Computed values

We ran r²SCAN on O substituting for F in Cs4HF3 (space group Pm-3m) (1 in 12) and found that its lattice parameter a is 6.076 Å, its mean distance between the dopant and its 6 nearest neighbours is 3.071 Å and its relative change in volume per atom is 0.511 %.
We ran GGA-PBEsol on nickel at the cobalt position in PuCo<sub>2</sub>Si<sub>2</sub> (space group Fmmm) (on 1 of 12 sublattice sites) and found that its substitutional energy is -0.01 eV.